| Crystal | Symmetry | Case | Functional | Electronic DOS in a window of about ±0.4 eV centered on the Fermi energy [states/eV per atom] | Cell spin magnetic moment [μB] | Largest local magnetic moment (spin contribution) [μB] | Maximum on-site orbital magnetic moment (absolute value) [μB] |
|---|---|---|---|---|---|---|---|
| VRh3 | Pm-3m | Fe substituting for V, 12.5% Fe | LDA+SOC | 0.835 | 4.006 | 2.947 | 0.064 |